Within r2SCAN on HSE06 geometries, the silicon–scandium complex (Si_C–Sc_Si) in 4H-CSi (4H polytype, charge 0, spin 1/2, on the quasi-cubic site of C and the quasi-cubic site of Si, about C3v symmetry, nucleus: C with 3 Si at 1.82 to 1.86 Å and 1 Sc at 2.07 Å, 3.22 Å from the atom with the most spin, mean of 3 alike) (remark: in a test radical the isotropic part was over 25% off the all-electron value) is found to have an isotropic ¹³C hyperfine coupling a of 9.32 MHz and an axial ¹³C hyperfine coupling b (A∥ = a + 2b) of 3.26 MHz.